ωB97M-V//ωB97X-D3(BJ) predicts that ion-pair production in the gas phase (e + MoCl₂I → MoCl₂⁺ + I⁻ + e) (remark: not checked against measurements) has a thermochemical threshold at 0 K of 8.26 eV.